Calculated properties

HSE06 gives a (100) slab of tetragonal LaRu2Si2N (space group I4/mmm) (slab thickness = 8.1 Å) a calculated band gap of 0.0 eV.

HSE06 gives hexagonal PtCu6Zn (space group P-6m2) a density of states within about 0.4 eV of the Fermi level of 0.262 states/eV per atom.

HSE06 predicts that tetragonal CsBr2 (space group I4/mmm) has a calculated smallest direct gap of 3.232 eV.

r2SCAN gives monoclinic Hg2Zn3Se2S2Te (space group Pm) a volume of 25 Å³/atom.

r2SCAN+D3(BJ) gives an atomically thin sheet of orthorhombic GeSbTe (space group Pnna) (1 monolayer) a mean electron effective mass of 1.37 m_e.

r2SCAN+SOC gives a (11-20) slab of trigonal SrCaAu2Zn2 (space group P-3m1) (slab thickness = 4.5 Å) a work function of 3.1 eV.

HSE06 gives neutral nickel on the antimony site (Ni(Sb)) in trigonal Zr3Ti3NiSb2 (space group P31m) (supercell size: 27 atoms) a density of states within about 0.4 eV of the Fermi level of 0.683 states/eV per atom.

MS-B86bl gives a neutral Ti-on-Mo antisite (next to 4 Mo and 4 Ti) in TiNbMo2 (space group F-43m) (32-atom cell, from the pure elements) (remark: doubtful: it includes the strain energy of another functional's geometry) a formation energy of 0.2 eV.

HSE06 predicts that a neutral oxygen interstitial defect (O(i)) in orthorhombic Sr2Ir2CuSi3 (space group Amm2) (supercell size: 32 atoms) has a density of states within about 0.4 eV of the Fermi level of 0.294 states/eV per atom.

r2SCAN gives Cu4Ge2S2TeSe3 (space group P1) a density of 5.384 g/cm³, a mean distance to the nearest neighbour of 2.336 Å, a lattice constant a of 6.753 Å, a lattice constant b of 6.758 Å, a lattice constant c of 6.773 Å and a mean distance from Se to its 4 nearest neighbours of 2.401 Å.

PBEsol gives silicon at the aluminum position (Si(Al)) in rhombohedral Mo3Co3Al2 (space group R32) (1/8 substitution) a density of states within about 0.4 eV of the Fermi level of 0.897 states/eV per atom.

vdW-DF2 gives orthorhombic YCu3Al2 (space group Cmcm) a density of states within about 0.4 eV of the Fermi level of 0.435 states/eV per atom.